Task: estimate the r2SCAN meta-GGA result for PSbSn4Te4 [C2/m].
Answer: G 30 GPa and modulus of elasticity 74 GPa

Q: What does GGA-PBEsol give for Bi4Te [P-3m1]?
A: The G is 26 GPa and the modulus of elasticity is 67 GPa.

Task: estimate the r2SCAN+rVV10 result for RhSn3 [Cmce].
Answer: G 51 GPa and modulus of elasticity 130 GPa

Task: estimate the r2SCAN meta-GGA result for ruthenium disulfide [Pbca].
Answer: G 122 GPa and modulus of elasticity 298 GPa

Q: What does r2SCAN meta-GGA give for YAg3S3 [R-3]?
A: The G is 10 GPa and the modulus of elasticity is 29 GPa.

Task: estimate the r2SCAN+U result for F6Li3U [P4/nmm].
Answer: G 37 GPa and modulus of elasticity 95 GPa

Task: estimate the r2SCAN meta-GGA result for nickelskutterudite (As3Ni) [Im-3].
Answer: G 57 GPa and modulus of elasticity 145 GPa

Task: estimate the r2SCAN meta-GGA result for CuZnSe2 [P-4m2].
Answer: G 19 GPa and modulus of elasticity 52 GPa

Task: estimate the GGA-PBEsol result for CN3Nb4 [P3m1].
Answer: G 153 GPa and modulus of elasticity 398 GPa

Task: estimate the r2SCAN meta-GGA result for CuLiMn5Te8 [P-42m].
Answer: G 5 GPa and modulus of elasticity 15 GPa

Q: What does r2SCAN+rVV10 give for Be3Cu2Te4 [Pm]?
A: The G is 35.7 GPa and the modulus of elasticity is 89.8 GPa.

Q: What does r2SCAN+rVV10 give for Ti3SnO8 [Immm]?
A: The G is 110 GPa and the modulus of elasticity is 284 GPa.

Q: What does r2SCAN meta-GGA give for NaSrMgGaSe4 [I-4]?
A: The G is 11.9 GPa and the modulus of elasticity is 32.3 GPa.

Q: What does r2SCAN+U give for alpha-titanium monoxide?
A: The G is 110 GPa and the modulus of elasticity is 274 GPa.

Q: What does r2SCAN+rVV10 give for Bi3In [Im-3m]?
A: The G is 20 GPa and the modulus of elasticity is 52 GPa.

Task: estimate the r2SCAN meta-GGA result for NiSiTh [P63/mmc].
Answer: G 43.7 GPa and modulus of elasticity 118 GPa

Task: estimate the r2SCAN meta-GGA result for CaMgN4Zn4 [P-3m1].
Answer: G 75 GPa and modulus of elasticity 191 GPa

Task: estimate the r2SCAN meta-GGA result for SrCu2Si2 [I4/mmm].
Answer: G 62 GPa and modulus of elasticity 152 GPa

Q: What does r2SCAN+rVV10 give for TlAl3As4 [I-42m]?
A: The G is 38 GPa and the modulus of elasticity is 96 GPa.

Task: estimate the GGA-PBEsol result for MoZr4 [I4/m].
Answer: G 39 GPa and modulus of elasticity 104 GPa

Q: What does r2SCAN meta-GGA give for CoCuO2 [P63/mmc]?
A: The G is 78 GPa and the modulus of elasticity is 207 GPa.

Task: estimate the r2SCAN meta-GGA result for Cu3In9Se14 [P1].
Answer: G 15 GPa and modulus of elasticity 38 GPa

Task: estimate the r2SCAN meta-GGA result for half-Heusler CoNbSn.
Answer: G 86 GPa and modulus of elasticity 220 GPa

Q: What does r2SCAN meta-GGA give for Al3Hf2Ir [P63/mmc]?
A: The G is 104 GPa and the modulus of elasticity is 257 GPa.

Q: What does r2SCAN+rVV10 give for NaVO3 [R3c]?
A: The G is 26 GPa and the modulus of elasticity is 73 GPa.

Q: What does r2SCAN meta-GGA give for LiInSeS [P3m1]?
A: The G is 13 GPa and the modulus of elasticity is 36 GPa.

Q: What does r2SCAN meta-GGA give for IO6Tl3 [R3]?
A: The G is 14 GPa and the modulus of elasticity is 37 GPa.

Task: estimate the r2SCAN+D4 result for GeSb4Te4 [P-3m1].
Answer: G 23 GPa and modulus of elasticity 57 GPa

Task: estimate the r2SCAN+rVV10 result for Cd4Sb3As [P21].
Answer: G 22 GPa and modulus of elasticity 58 GPa

Q: What does r2SCAN meta-GGA give for Ba2HfO6Ti [P4/mmm]?
A: The G is 113 GPa and the modulus of elasticity is 279 GPa.

Task: estimate the r2SCAN+rVV10 result for ZrNb5InSb [Pmm2].
Answer: G 40 GPa

Q: What does r2SCAN meta-GGA give for GaP2 [Cmc21]?
A: The G is 17 GPa and the modulus of elasticity is 44 GPa.